First-principles data

Si-XII, under uniaxial strain of -0.5% in the [0001] direction by DFT-r2SCAN (remark: without LO-TO splitting) => ω_max(Γ) 480 cm^-1; vs expt.: unstrained Si (Fd-3m): highest zone-centre phonon 520 cm⁻¹ (Raman scattering)
MgCu2-type SrAl2 [Fd-3m] by MACE-MPA-0 (machine-learned potential) => isotropic shear modulus μ (Hill approximation) 35.04 GPa, isotropic Young's modulus in the Voigt–Reuss–Hill (VRH) scheme 84.11 GPa, second-order elastic constant C11 92.91 GPa, second-order elastic constant C12 23.73 GPa, second-order elastic constant C44 35.34 GPa, Voigt-Reuss-Hill Poisson ratio ν_VRH 0.200
hexagonal WMo2ReS8 [P-6m2], +1.2% (0001) biaxial strain by DFT (LDA) => density of electronic states g(E) within roughly 0.4 eV on either side of the Fermi level 0.262 states/eV per atom
hexagonal MoWS4 [P-6m2], +0.8% (0001) biaxial strain by rev-vdW-DF2 => average volume per atom 18.1 Å^3/atom
tetragonal CuGaBSe4 [I-4] by MACE-MPA-0 (machine-learned potential) => E_form -0.27 eV per atom
tetragonal InAlP2 [P-4m2], +0.8% (001) biaxial strain by PW91 => frequency of the lowest Γ-point optical mode (negative values denote imaginary frequencies) 101.5 cm^-1
monoclinic Zn2InAl3O8 [Cm], -3% (010) biaxial strain by DFT-PBE => m_e* 0.29 mₑ
trigonal Pb2GeSiO8 [P3] by DFT-PBEsol => mass per unit volume 4.306 g/cm^3, average nearest-neighbor distance ⟨d_NN⟩ 1.745 Å, a-axis lattice constant 5.414 Å, lattice constant c 9.771 Å, ⟨d⟩ from the Pb site to its 4 NNs 2.047 Å
hexagonal LuAuSn [P63mc] by TPSS => Fermi-level density of states 0.152 states/eV per atom
cubic ZrW2 [Fd-3m], under uniaxial strain of +2.4% in the [111] direction by DFT (LDA) => calculated band gap 0.00 eV; vs expt.: unstrained ZrW2 (Fd-3m): band gap 0 eV (a metal, no gap)
cubic W3Mo [Pm-3m] by DFT-PBEsol => density of electronic states g(E) within roughly 0.2 eV on either side of the Fermi level 1.212 states/eV per atom, avg. Fermi velocity v_F 4.050 10⁵ m/s
orthorhombic BaCaPd2Si2 [Pmm2] by PET-MAD-S 1.6 (machine-learned potential) => E_form -0.71 eV per atom